Computed values

Crystal & Space group & Theory & Calculated electronic band gap [eV] \\
\hline
monoclinic Sc$_2$InN$_3$ & P2$_1$/m & r2SCAN+D3(BJ)-ATM & 1.6 \\